First-principles data

transition-state theory on r2SCAN+rVV10 (no better than guessing on published processes) gives the initial uptake of bis(ethylcyclopentadienyl)ruthenium after the inhibitor butanoic acid (100 Pa; a layer with a one-molecule gap in each cell wherever it stays, which leaves SiOCH with none) on clean Ru(0001) vs. methylated amorphous SiO2 as a proxy for SiOCH, with Si-CH3 and OH densities of 2.8 and 1.4 nm⁻² (10 Pa precursor partial pressure) (remark: this method missed its lab check on sticking probabilities; first steps on ideal surfaces, not a film's selectivity; one patch of a glass that a learned potential made; the limits are for a further step that takes 1 s or no time; the slab may have a lower form; this approach missed its lab check on selectivity; uptake on Ru(0001) is rough; uptake on SiOCH may be too high) a lower limit of log10 of the uptake rate on Ru(0001) over that on SiOCH (150 °C) of -2.7 and a upper limit of log10 of the uptake rate on Ru(0001) over that on SiOCH (150 °C) of 1.2.